Calculated properties

* Rh$_{6}$NiMo$_{2}$ [C2/m, #12]: DFT (r2SCAN) avg. Bader vol. (Mo) 12.6 Å³, avg. Bader vol. (Ni) 11.0 Å³, avg. Bader vol. (Rh) 14.5 Å³
* AcSrB$_{12}$ [Fm$\bar{3}$m, #225]: DFT (r2SCAN) B–B nearest-neighbor distance 1.69 Å, Ac–B nearest-neighbor distance 3.08 Å, Sr–B nearest-neighbor distance 3.08 Å